Simulation summary

1. perovskite-type SrTiO3, single-domain R3c phase at 0 K, (111) thin film with 0% in-plane biaxial strain, axes apc ≤ bpc ≤ cpc, strain held fixed: r2SCAN+rVV10 with PBEsol's Born charges and ε∞ (remark: this method missed its lab check; functionals disagree over twofold along one direction; functionals disagree on whether it's polar; the cell is polar, so this may be a frozen ferroelectric's response; its symmetry isn't settled; omits the quantum motion that keeps real SrTiO3 non-polar) lower bound on the highest principal static permittivity 460